First-principles data

formula, symmetry, case, theory, remark, result
NiFeTi4, No. 65, -, EAM (force field), -, V/N 15.2 Å³ per atom
WTaS3Te, No. 1, "neutral antisite W on the Ta sublattice (WTa) (6-fold site), 24-atom cell, chemical potentials of the pure elements", DFT-LDA, doubtful: it includes the strain energy of another functional's geometry, E_f 0.82 eV